DFT results

Ba4Sb6O19 (I23, no. 197), interstitial H (H_i)
functional: DFT-HSE06
(0/+) charge transition level above the VBM: 2.73 eV
(0/+) charge transition level below the CBM: 0.05 eV